Zr3PtS3Se5 (P3m1, #156); HSE06 hybrid DFT (remark: doubtful: it includes the strain energy of another functional's geometry); E_f: -1.3 eV per atom